| crystal | space group | method | (ρλ)_max (worst transport axis) [×10⁻¹⁶ Ω m²] |
|---|---|---|---|
| intermetallic YSc2Pt | Cmcm | r2SCAN meta-GGA | 26.7 |
| intermetallic YZr2Rh | Immm | r2SCAN meta-GGA | 18.1 |